cubic KCl(110) on a tetragonal CdZnTe2(100) [zincblende (110)] substrate, lattice match 4 by r2SCAN+rVV10 with HSE06 band edges => VBO (film relative to the substrate) -3.65 eV, CBO (film relative to the substrate) 1.42 eV
In0.25Ga0.75As0.3125P0.6875/In0.375Ga0.625As0.25P0.75 heterojunction grown on GaAs(001) by HSE06 + SOC => CBO (second layer relative to the first layer) -0.0602 eV, VBO (first layer relative to the second layer) 0.0500 eV, calculated band gap of the first layer 1.71 eV, calculated band gap of the second layer 1.70 eV
intermetallic TiRh3IrAl in P4/mmm, no. 123 by DFT (r2SCAN) => mass density 11.54 g/cc, energy relative to the most stable decomposition products 47 meV/atom, crystal binding energy relative to isolated atoms 6.10 eV/atom, DOS(EF) 0.50 per eV per atom
tetragonal In(001) grown on trigonal SrMg2As2(10-11), lattice match 4 by r2SCAN+rVV10 => shortest nearest-neighbour distance across the interface 2.83 Å, interfacial dipole shift 1.14 eV
trigonal NiTe2(0001) grown on cubic CdO(100) by r2SCAN+rVV10 => shortest nearest-neighbour distance across the interface 2.99 Å, interfacial dipole shift 0.0426 eV
hexagonal Nb4AlC3(0001) grown on orthorhombic Zr3N4(100) by r2SCAN+rVV10 => shortest nearest-neighbour distance across the interface 2.17 Å, interfacial dipole shift 0.995 eV
I4/mmm In(101) on F-43m CdSe(110) by r2SCAN+rVV10 => shortest nearest-neighbour distance across the interface 2.76 Å, interfacial dipole shift -0.840 eV
cubic KCl(110) grown on orthorhombic Ag3PS4(100) by r2SCAN+rVV10 => W_sep 0.396 J/m2, shortest nearest-neighbour distance across the interface 2.51 Å, interfacial dipole shift -1.40 eV
Cmcm TiSi2(001) on P42/m PdS(110) by r2SCAN+rVV10 => shortest nearest-neighbour distance across the interface 2.14 Å, interfacial dipole shift -1.37 eV
monolayer MoSi2N4 on Ti2CCl2 by r2SCAN+rVV10 with HSE06 band edges (remark: this method failed a lab check: a barrier's change between two contacts, against spectra) => ΦBn 1.36 eV, ΦBp 1.02 eV
tetragonal In(101) grown on cubic Ge(111), lattice match 3 by r2SCAN+rVV10 => shortest nearest-neighbour distance across the interface 2.75 Å, interfacial dipole shift -1.01 eV
trigonal SnS2(0001) grown on orthorhombic P(010) by r2SCAN+rVV10 => W_sep 0.296 J/m2, shortest nearest-neighbour distance across the interface 3.45 Å, interfacial dipole shift 0.826 eV